Calculations on the point defect V_Sn (q = 0) (site 2 of 3) in Sn8CoCa2 [#123] (relative to the pure elements, supercell of 33 atoms) with vdW-DF3-opt1 (remark: doubtful: it includes the strain energy of another functional's geometry) yield an E_f of 0.78 eV. Calculations on the point defect V_Co (q = 0) in CoGeTe [#61] (24-atom simulation cell) with HSE06 yield a calculated highest occupied to lowest unoccupied eigenvalue gap of 0.000 eV. With r²SCAN, we obtain for the point defect P_S in HgCuAgGeS4 [#82] (substitution level 1/16) a ΔE_sub of 1.12 eV. Calculations on the Pb3Se2Te (110) surface [#10] (11.4-Å-thick slab) with LDA (remark: doubtful: it includes the strain energy of another functional's geometry) yield an E_surf of 0.59 J m-2. With HSE06, we obtain for the (11-20) surface of Hf4C2SiGe [P-6m2] (6.5 Å film) (remark: doubtful: the cell's symmetry or starting geometry may have kept it from a lower structure) an E_vac − EF of 3.28 eV. With PBEsol, we obtain for the point defect Zn_Ni (q = 0) in ZnNi4Sc [#216] (relative to the pure elements, supercell of 24 atoms) an E_f of 0.13 eV. With LDA, we obtain for In4Cu15 [#123] a density of states within about 0.4 eV of the Fermi energy of 0.309 states/eV per atom. Calculations on P substituting for S (site 1 of 2) in GaSH [P1] (1 in 8) with r²SCAN+rVV10 yield a ΔE_sub of 2.20 eV.